Simulation summary

With HSE06, we obtain for the (010) surface of Co3Pt3Ni2 in Immm (9.3 Å film) (remark: doubtful: it includes the strain energy of another functional's geometry) a surface energy per unit area of 1.91 J m-2. Calculations on the (110) surface of Rh4Cu in I4/m (8.4 Å film) with GGA-PBEsol yield a surface energy per unit area of 2.93 J m-2. Experiment gives MnAl (τ, P4/mmm) an ordered moment of 1.94 μB (for Mn). With GGA-PBEsol, we obtain for manganese aluminum in P4/mmm a density of states within about 0.4 eV of the Fermi energy of 0.597 states/eV per atom, a DOS spin polarization near E_F of -40.50 % and a largest single-site spin moment (m_max) of 2.281 μ_B. With HSE06, we obtain for the point defect Ba_Sr (site 1 of 2) in CrN3Sr2 in P-1 (1 in 12) a calculated widest gap in the density of states around E_F of 1.950 eV and a calculated energy gap between occupied and unoccupied states of 1.950 eV. Calculations on the point defect Cl_Se (site 5 of 6) in P2Rb2Se6Zn in P-1 (1 in 24) with r²SCAN (remark: doubtful: it relaxed to a cell whose proportions differ from the given one's by over 8%) yield a substitution energy E_sub of -0.10 eV. With r2SCAN+rVV10, we obtain for the point defect P_S (2-fold site) in GePdS2Se in C2/m (1 in 12) a substitution energy E_sub of 1.70 eV. With SevenNet-l3i5 (machine-learned potential), we obtain for Al substituting for Ge in Ag2FeGeSe4 in Pm (1 in 4) a substitution energy E_sub of -1.42 eV. With r²SCAN, we obtain for the point defect Br_C in cubic diamond (carbon) (1 in 54) a cell parameter a of 3.621 Å, an average distance from the impurity site to the 4 nearest atoms of 1.945 Å and a ΔV_atom/V_atom of 5.220 %. With LDA, we obtain for O8Sn3Sr2 in C2/m (remark: doubtful: it includes the strain energy of another functional's geometry) an E_f of -2.45 eV per atom. With mBEEF, we obtain for CaNiSi2(001) in Cmcm (7.8 Å film) an electron work function of 4.19 eV. With TM, we obtain for Fe3Mn in P63/mmc a density of states within about 0.2 eV of the Fermi energy of 0.942 states/eV per atom, a DOS spin polarization near E_F of -64.16 % and a largest single-site spin moment (m_max) of 3.548 μ_B. Calculations on the point defect Sb_Pb (site 2 of 2) in lead zirconate titanate 50/50 in R3m (1 in 8) with GGA-PBEsol (remark: doubtful) yield a net spin magnetization integrated over the cell of 0.169 μ_B and a largest single-site spin moment (m_max) of 0.039 μ_B. With mBEEF, we obtain for the point defect V_Ga[0] in Co2FeGa in P4/mmm (32-atom cell) a density of states within about 0.4 eV of the Fermi energy of 0.506 states/eV per atom, a DOS spin polarization near E_F of -36.17 %, a net spin magnetization integrated over the cell of 47.21 μ_B and a largest single-site spin moment (m_max) of 2.963 μ_B. Calculations on manganese disilicide(001) in I4/mmm (7.3 Å film) with LDA yield a density of states within about 0.2 eV of the Fermi energy of 0.915 states/eV per atom and a largest single-site spin moment (m_max) of 0.000 μ_B. With r²SCAN, we obtain for Hg substituting for In (site 1 of 5) in In5AlP5As in Pm (1 in 20) a cell parameter a of 7.187 Å, a lattice parameter b of 4.141 Å, a unit-cell parameter c of 10.15 Å, an average distance from the impurity site to the 4 nearest atoms of 2.594 Å and a ΔV_atom/V_atom of -0.149 %. With N12, we obtain for CdMg2Se5Zn2(100) in Imm2 (8.2 Å film) an IP of 5.67 eV. With HSE06, we obtain for the (11-20) surface of NiAg2Cu4 in R3m (5.3 Å film) (remark: doubtful: it includes the strain energy of another functional's geometry) a surface energy per unit area of 0.95 J m-2. Calculations on a freestanding sheet of S4SnZr in Pmc21 (1 layer) with HSE06+D3 yield a calculated bandgap of 1.20 eV. With r²SCAN, we obtain for La2NiPdSb2(11-20) in P-6m2 (4.5 Å film) a surface energy per unit area of 0.98 J m-2. With r2SCAN+SOC, we obtain for AgLa2Rh4Sn3 in C222 a density of states within about 0.4 eV of the Fermi energy of 0.557 states/eV per atom. With r²SCAN, we obtain for the point defect Ba_La (12-fold site) in BiCu2La5 in I4/mcm (1 in 20) a substitution energy E_sub of 0.36 eV. With GGA-PBEsol, we obtain for A-type gadolinium(III) oxide a largest single-site spin moment (m_max) of 6.778 μ_B. With r²SCAN, we obtain for the point defect Ti_Sc in monoclinic sodium hexafluoroscandate (1 in 4) a cell parameter a of 5.532 Å, a lattice parameter b of 5.772 Å, a unit-cell parameter c of 9.659 Å, an average distance from the impurity site to the 6 nearest atoms of 1.978 Å and a ΔV_atom/V_atom of -0.578 %. With GGA-PBEsol, we obtain for the (110) surface of CsUAgSe3 in Cmcm (8.1 Å film) an average distance from each atom to its closest neighbor of 2.732 Å, a height difference between the highest and lowest nuclei in the film of 6.676 Å and a minimum atomic pair distance r_min of 2.486 Å. With rVV10, we obtain for the point defect V_Se[0] (next to 4 Ni) in Ni5PdSe8 in I-4m2 (28-atom cell, from the pure elements) (remark: doubtful: it includes the strain energy of another functional's geometry) an E_f of 1.66 eV. With PET-OMat-S (machine-learned potential), we obtain for PdTi5 in P4/mmm an E_f of -0.19 eV per atom. Calculations on Al2Ga2HgSb4Te in Pm with SevenNet-l3i5 (machine-learned potential) yield an average volume per atom of 31.2 Å³ per atom. Calculations on Ga6PSb4As in C2 with LDA (remark: doubtful: it includes the strain energy of another functional's geometry) yield a ΔE_mix vs. C2 Ga6PAs5 and C2 Ga6PSb5 of 7.555 meV per atom. Calculations on RuRh5Al6 in Immm with optB88-vdW yield a density of states within about 0.4 eV of the Fermi energy of 0.185 states/eV per atom. With GGA-PBEsol, we obtain for Ca2Cu2Sn in C2/c a bulk modulus of 57 GPa. Calculations on CoFeSb2Ti2(11-20) in R3m (6.2 Å film) with r²SCAN (remark: doubtful) yield a largest single-site spin moment (m_max) of 2.740 μ_B. Calculations on Co3MoNi4(100) in I4/mmm (8.7 Å film) with GGA-PBEsol yield a total magnetic moment per atom of 0.63 Bohr magnetons per atom.